Simulation summary

Task: estimate the r2SCAN meta-GGA result for MoSi (P4/nmm).
Answer: shear modulus 158 GPa and Young's modulus 388 GPa

Q: What does r2SCAN+U give for Fe23O25 (P-1)?
A: The shear modulus is 68 GPa and the Young's modulus is 179 GPa.
In the lab, Fe0.92O (alloy, rock salt, Fm-3m) shows a shear modulus of 46.1 GPa (298 K, Hill average of single-crystal constants, resonance).